{"formula": "NbOI2-type monolayer NbOI2", "case": "at +4% strain along the halogen-bridged axis with the other axis held, uniform polarization reversal at fixed lattice, s is the path length over all atoms", "xc": "r2SCAN+rVV10", "remark": "not checked against measurements", "energy relative to the start at s = 0.04 Å [meV per 8-atom cell]": 2.3, "energy relative to the start at s = 0.07 Å [meV per 8-atom cell]": 6.9, "energy relative to the start at s = 0.11 Å [meV per 8-atom cell]": 9.8, "energy relative to the start at s = 0.16 Å [meV per 8-atom cell]": 5.3, "energy relative to the start at s = 0.2 Å [meV per 8-atom cell]": 3.1}